Simulation summary

Within HSE06, AcNiRhO6 (P312) is found to have a theoretical smallest direct band-gap energy Eg,dir of 1.72 eV.